r2SCAN meta-GGA predicts that MgCdZn2Se4 [I-42m] has an electronic dielectric constant used for the polaron calculation of 5.78 and a total (electronic + ionic) dielectric constant used for polaron modeling of 8.9.